Computed values

Formula & Space group & experiment & Method & Remark & Result \\
\hline
tungsten diarsenide (WAs₂) & C2/m & - & r2SCAN & - & density 10.86 g/cm³; energy above competing phases 17 meV/atom; cohesive energy 4.63 eV/atom; states at Fermi level 0.35 per eV per atom \\
VNiSn & P63/mmc & - & r2SCAN & - & magnetic moment 0.0 μB per atom \\
CaNiZnSi2 & I4mm & - & r2SCAN & - & volume 16 Å³ per atom \\
potassium sulfocyanide (KSCN) & Ima2 & KSCN (Pbcm): refractive index = 1.66 (at 589 nm) & r2SCAN, of the electrons alone, at long wavelengths & - & refractive index 1.627; birefringence 0.222 \\
Li₆MgBr₆Cl₂ & R3m & - & r2SCAN & - & volume 21 Å³ per atom \\
MoPt & Pmma & - & PBEsol & - & phonon-limited resistivity at 300 K along the best direction 15.57 μΩ cm; ratio of the highest to the lowest resistivity by direction 2.32; phonon-limited resistivity at 77 K by Ziman's formula 2.62 μΩ cm; rise of the phonon-limited resistivity with temperature at 300 K 0.37 % per K; Drude lifetime of the electrons at 300 K 9.2 fs; plasma energy in PBEsol 5.12 eV \\
Li₂BaPt & Pmmn & - & r2SCAN, for the best-conducting or the mean polarisation & above a zero of ε1 at 0.39 eV that is too damped to count & energy of the lowest plasmon for the best-conducting or the mean polarisation 7.02 eV \\
YZrSb & I4/mmm & - & r2SCAN+rVV10 & - & formation energy -1.0 eV per atom \\
NaZr₃N₄ & Pm3̄m & - & a learned potential, Reuss's bound at 300 K, on a structure that the potential relaxed and DFT didn't & - & Reuss bulk modulus at 300 K by a learned potential 228.9 GPa \\
YNb₄TcRu₄ & P4/m & - & r2SCAN with the coupling to phonons & - & Sommerfeld coefficient γ in r2SCAN 24.70 mJ/(mol K²) \\
Mg₂TlAl & Fm3̄m & - & r2SCAN & - & magnetic moment 0.0 μB per atom \\
Li₂MgSnTe₄ & I4̄ & - & r2SCAN+rVV10 & - & density 4.27 g/cm³; energy above competing phases 14 meV/atom; cohesive energy 3.08 eV/atom \\
Sc₂Bi & I4/mmm & - & PBE & - & magnetic moment 0.2 μB per atom \\
NaBa₃S₃Br & R3m & - & r2SCAN & - & volume 32 Å³ per atom \\
InGa₂AlSb₄ & Pmn2₁ & - & r2SCAN+rVV10 & - & density-of-states mass of the electrons 0.23 mₑ; electron mass in the lightest direction 0.10 mₑ; electron mass in the heaviest direction 1.04 mₑ; electrons' distance to the next band at their edge 0.08 eV; density-of-states mass of the holes 0.49 mₑ; hole mass in the lightest direction 0.13 mₑ \\
LiNpO₄ & R3̄m & - & r2SCAN, of the electrons alone & - & refractive index 2.847; birefringence 1.110 \\